Computed values

According to LDA, C5H9Br4Hg2NO2 [P1] (on the lattice of C5H9Cl4Hg2NO2) has an electron effective mass m* of 0.73 mₑ.
At the HSE06 level, LiSeAsTe [Cm] shows a calculated E_g of 0.29 eV.
According to r2SCAN+rVV10, IrNiZn6 [Pmm2] has a mean atomic volume of 13.0 Å³ per atom.
According to optB86b-vdW, hexagonal In3FeZr2 [P63/mmc] (at the lattice parameters of Zr2FeAl3) (remark: doubtful) has a largest on-site spin moment of 0.517 Bohr magnetons.
At the PET-OMat-S (machine-learned potential) level, VMnCo4Ga2 [R-3m] (+1.5% biaxial strain in the (0001) plane) shows an elastic strain energy of 5.850 meV per atom and an avg. in-plane stress (+ = tension) of 5.092 GPa.
At the r2SCAN+rVV10 level, orthorhombic ordered W0.75Mo0.25O3 [Pmmm] (remark: doubtful) shows an electron effective mass m* of 0.24 mₑ.
At the HSE06 level, Ba4Cu2Au [P-1] (C2/m order) shows a calculated E_g of 0.00 eV.
According to EAM (force field), rhombohedral Cu7W6 [R-3m] has a Hill shear modulus of 84.81 GPa, an E_VRH of 224.3 GPa, a C11 of 365.3 GPa, a C12 of 168.7 GPa, a C13 of 132.7 GPa and a C33 of 308.7 GPa.